crystal; symmetry; case; functional; remark; result
4H-SiC; P63mc; Cl on C's site next to a vacancy of C, on the hexagonal site of C and the hexagonal site of C, net spin 1 μB at charge 0 and 0 μB at charge -1; HISS; such values missed their lab check; "E_rel (q = 0, from the q = -1 geometry) 0.64 eV; Huang–Rhys factor in charge state 0, starting from the geometry of charge state -1 9.6; effective mode energy in charge state 0, one-dimensional 0/-1 configuration coordinate 62 meV; E_rel (q = -1, from the q = 0 geometry) 0.50 eV; Huang–Rhys factor in charge state -1, starting from the geometry of charge state 0 7.2; effective mode energy in charge state -1, one-dimensional 0/-1 configuration coordinate 64 meV"
amorphous Al₂O₃ with a surface F coverage of 7.2 nm⁻²; -; etch step *AlF2 + *O + HF(g) + H2O(g) → *AlF2-F + *O-H + H2O(g) (HF splitting its H-F bond over AlF2 and O, with H2O as the proton's relay), Al centre initially coordinated by F at 1.65 and 1.72 Å and by O at 1.79 and 1.82 Å, 1.11 nm² supercell; HSE06-D3(BJ)//r2SCAN+rVV10; "not checked against measurements; a better way to the gas may need less; one patch of a glass that a learned potential made; one site of one small amorphous model; other bonds change too; the surface is metastable, as it has a lower form"; energy required to desorb the volatile reaction product 0.93 eV
amorphous phase of In-Ga-Zn-O with 4:1:1 cation stoichiometry; -; "In atom (bonded to 6 O; 3.81 Å from the defect) at an O vacancy (charge +2; the missing O was bonded to 3 In and 1 Zn; nearest metals In at 2.4 Å, In at 2.6 Å, Zn at 2.6 Å, In at 2.7 Å and In at 3.3 Å)"; r2SCAN; "such values missed their lab check, which had only other elements; a learned potential made the glass"; "¹¹⁵In nuclear quadrupole coupling constant (C_Q) 127 MHz; ηQ 0.52"
the 180° domain wall on (010) in polar orthorhombic (Pca21) Hf0.250Zr0.750O2; -; with the tetragonal pattern reversed and the polar layers in register, which is locally Pbca, one random arrangement of 168 sites; r2SCAN+rVV10; -; "a-axis length of the single-domain crystal 5.260 Å; lattice constant b (of a single domain) 5.051 Å; c (single domain) 5.073 Å"
the Σ37 (43-70) twin boundary in WC-type TaN; -; -; r2SCAN; -; "shortest N-N distance 2.53 Å; shortest N-Ta distance 2.04 Å; shortest Ta-Ta distance 2.76 Å"
gaseous TeCl; -; -; PBE0-D3(BJ); spin-orbit coupling is treated only roughly; "Te-Cl bond length (central atom to ligand) 2.310 Å; IAO net atomic charge on the central tellurium atom 0.27 e; q_Bader(Te), central atom 0.44 e"
Ru; P63/mmc; randomly placed P atoms on Ru sites, 3.1 per 100 lattice sites; LDA on PBEsol geometries; -; N(EF) 0.79 states/(eV atom)
dried amorphous SiO2, with strained, exposed Si and 1.4 free OH per nm²; -; reaction SiCl4 → SiCl3* + Cl*, 1.45 nm² cell; r2SCAN+rVV10; "one patch of a glass that a learned potential made; the slab has a lower form"; "Bader atomic charge of the O atom taking part in the reaction, at the transition state -1.64 e; Bader atomic charge of the Cl atom taking part in the reaction, at the transition state -0.75 e"
single Ru adatom on the Co(0001) surface alloy with 25 at.% W in the outermost layer; -; -; transition-state theory on r2SCAN+rVV10 with RPBE's prefactor; "not checked against measurements; functionals disagree on its spin; the added element's arrangement is assumed; only a scale, as the barrier is under 3 kT"; "adatom hop rate per path along the easy diffusion direction at 250 °C 1.6e+11 s⁻¹; adatom hop rate per path along the easy diffusion direction at 400 °C 3e+11 s⁻¹"
the gas-phase dissociative electron attachment e⁻ + BH(OtBu) → BH⁻ + OtBu; -; -; CCSD(T)//ωB97X-D3(BJ); not checked against measurements; thermodynamic threshold energy at 0 K 4.97 eV
clean (111) surface of copper; -; "reaction Hf(NEtMe)4 → C12H31HfN4* + H* (by C-H scission; Hf(NEtMe)4 = tetrakis(ethylmethylamido)hafnium) at a full inhibitor layer of butylphosphonic acid (bound by BuPO3H2 → PC4H10O3* + ½ H2; 5.4 per nm²), 1.48 nm² supercell, gas pressure 10 Pa"; transition-state theory on optB88-vdW//r2SCAN+rVV10; "not checked against measurements; a surface atom is drawn up, over an unknown barrier; from a constrained structure, not a true saddle; with estimated vibrations"; "Arrhenius activation energy for reaction from the adsorbed state (250 °C) 3.47 eV; log k (base 10, k in s⁻¹) for the surface reaction from the adsorbed state at 250 °C -21.0; log10 of the reaction probability at 250 °C -34.6"
Ge-doped InGaZnO₄ (R3m, 25% of Zn sites substituted, 3.1×10²¹ cm⁻³); -; non-SOC calculation, crystal with distinct Ga and Zn layers, ordered array of charge-neutral dopants, undoped lattice constants from r2SCAN; LAK on r2SCAN geometries; not checked against measurements; EF relative to the CB edge (undoped host, equal number of excess electrons, jellium countercharge) 2.691 eV